Q: What does ωB97X-D3(BJ) give for gas-phase ligand exchange between IrCl(CO)3 and Al(N(CH3)2)3 to form Ir(N(CH3)2)(CO)3 and Al(N(CH3)2)2Cl?
A: The length of the reacting Ir–Cl bond in the first reactant is 2.33 Å, the Mayer bond order (MBO) of the reactive Ir–Cl bond in the first reactant is 0.75, the q(Ir) (Hirshfeld, reactant 1) is 0.00 e, the R_Al–N (reacting bond in reactant 2) is 1.78 Å, the Mayer bond order of the reacting Al-N bond in the second reactant is 1.11 and the Hirshfeld charge of the aluminum atom in the second reactant is 0.58 e.